Compound  Space group  Functional  Remark  Formation energy referenced to the Pm-3m phases of FeSi and RuSi [meV atom⁻¹]
Fe3RuSi4  Im-3m  r²SCAN+rVV10  doubtful: it includes the strain energy of another functional's geometry  65.51
FeRuSi2  P4/mmm  SOGGA11  -  31.89
FeRu3Si4  Im-3m  RPA@r²SCAN  -  34.34